1. (11-20)-oriented AlBiO3 surface [R-3], 5.0 Å film: PBEsol theoretical band gap 2.74 eV
2. Y2ScInN4 [R3m]: LDA theoretical band gap 0.74 eV